monoclinic Ir8SiGe3 [No. 6] by r²SCAN -> mean distance from Si to its 7 nearest neighbours 2.484 Å, mean distance from Ge to its 7 nearest neighbours 2.531 Å